Simulation summary

Task: estimate the r2SCAN result for monoclinic Ca3Pd2As4 (space group C2/m, No. 12).
Answer: unscreened Drude ħω_p 3.42 eV, lowest unscreened intraband plasma energy over electric-field directions 1.81 eV, lowest plasmon energy 15.00 eV, solar absorptance at zero transmittance 59 %, luminous transmittance of a 10 nm thick film 28 % and hyperbolic bandwidth 0.55 eV

Q: What does r2SCAN give for tetragonal ZrTi2AgN (space group P4/mmm, No. 123)?
A: The unscreened Drude ħω_p is 2.68 eV, the lowest unscreened intraband plasma energy over electric-field directions is 2.36 eV, the lowest plasmon energy is 13.68 eV, the solar absorptance at zero transmittance is 46 %, the luminous transmittance of a 10 nm thick film is 24 % and the hyperbolic bandwidth is 0.00 eV.